Calculated properties

Hf2ZrSr3O9 (No. 65) was studied in RPBE, where its mean electron mass equals 0.52 m_e. Within mBJ, Al6PSb5 (Pm) is found to have a mean electron mass of 0.25 m_e.